| Formula | Case | Theory | Remark | Result |
|---|---|---|---|---|
| initially bare amorphous InGaZnO4, after adsorbing 6.0 HF per nm² | reaction HF(g) → HF(surface, split or whole), 1.16 nm² cell | RPBE//r²SCAN+rVV10 | not checked against measurements; a rebuilt layer, which a real surface needn't reach; one patch of a glass that a learned potential made | mean energy of reaction for building up this coverage from zero -1.06 eV; average ΔE of reaction over the coverage range from 3.4 per nm² to the present coverage -0.77 eV |
| amorphous SiO2 surface with an OH density of 4.1 nm⁻² | reaction O-H* + Ru(tmm)(CO)3 → O-Ru(CO)3(tmm·H)* (Ru(tmm)(CO)3 = tricarbonyl(trimethylenemethane)ruthenium) at a full inhibitor layer of HCOOH (bound by HCOOH + OH* → CHO2* + H2O; 4.1 per nm²), less one molecule per cell,, 1.45 nm² cell, gas at 10 Pa | transition-state theory on r²SCAN+rVV10 | not checked against measurements; one patch of a glass that a learned potential made; the product can fall back, so it assumes a further step that takes 1 s; the slab has a lower form; with estimated vibrations | log10 of the net rate per site in s⁻¹ at 150 °C, for this reaction in the absence of competing ones -13.2; log10 of the net rate per site in s⁻¹ at 250 °C, for this reaction in the absence of competing ones -13.5; log10 of the net rate per site in s⁻¹ at 350 °C, for this reaction in the absence of competing ones -13.6 |
| ligand detachment step from AlH(hfac)* to AlH* + hfac* at the Ru(0001) surface | hfac: hexafluoroacetylacetonate | harmonic transition-state theory on optB88-vdW//rev-vdW-DF2 | the same calculation in rev-vdW-DF2 missed its lab check on barriers | log10 k_fwd (s⁻¹) at 200 °C -0.1; log10 k_fwd (s⁻¹) at 300 °C 2.3; log10 k_fwd (s⁻¹) at 400 °C 4.0; log₁₀(k_−1/s⁻¹), reverse step, per site with θ = 1 for each reacting adsorbate, T = 300 °C 11.4 |
| (-111)-oriented monoclinic HfO2 after surface hydroxylation (2.3 × 10¹⁴ terminal and 2.3 × 10¹⁴ bridging OH groups/cm²) | C atom (in CO2; bonded to 2 O, and to O of the surface) of reacted CO2 (turned into CHO3 (with OH from the slab, on Hf)), coverage 0.76 per nm² | PBEsol ΔSCF on r²SCAN+rVV10 geometries | its lab check passed, but had no case like this; other products may be lower; less sure, as electrons probably drifted into a level that the hole pulls down | C 1s core ionization energy (relative to the vacuum level of the surface with no adsorbate, calibrated using one experimental peak) 295.07 eV |